Calculations on the (110) face of cubic InN (5.4-Å-thick slab) with PBE+rVV10L yield a calculated VBM–CBM gap of 0.55 eV. Measurements on bulk InN (zincblende, F-43m) find a band gap of 0.61 eV (direct).
Calculations on a sheet of SnO in Pmn21 (3 layers) with PBE+D3 yield a CBM depth below vacuum of 3.16 eV. In the lab, SnO (P4/nmm) shows an electron affinity of 3.8 eV (printed film about 4 nm thick, UPS).
Calculations on fluorite-type Al2Cu with PBEsol yield a lattice parameter along the a axis of 5.721 angstrom, a calculated density of 4.169 g cm⁻³, a mean nearest-neighbor separation of 2.477 angstrom and a minimum distance between any two atoms of 2.477 angstrom. Measurements on Al2Cu (θ, I4/mcm) find a density of 4.36 g/cm³.
Calculations on the (100) face of Fe1 Ni1 in C2/m, No. 12 (8.1-Å-thick slab) with PBEsol yield a surface energy of 2.33 J m⁻².
Calculations on the (001) surface of rock-salt LuBi in Fm-3m (12.4 Å film) with PBE yield a mean nearest-neighbor separation of 3.071 angstrom, a vertical distance between the film's topmost and bottommost nuclei of 9.741 angstrom and a minimum distance between any two atoms of 3.014 angstrom.
Calculations on O_N (next to 6 Hf) in Hf3 N5 Zr2 in R-3m, No. 166 (20% O substitution) with LAK yield a density of states N(E) averaged over approximately EF ± 0.4 eV of 0.336 states/eV per atom.
Calculations on N2 Sn1 Ti4 Zn1 in P-6m2, No. 187 with LDA yield a density of states N(E) averaged over approximately EF ± 0.4 eV of 0.541 states/eV per atom.
With PBEsol, we obtain for the (100) face of Au2 Ti1 in I4/mmm, No. 139 (5.1-Å-thick slab) a density of states N(E) averaged over approximately EF ± 0.2 eV of 0.961 states/eV per atom, a spin polarisation in the vicinity of the Fermi level of 30.44 % and a maximum site-projected spin moment of 0.815 Bohr magnetons.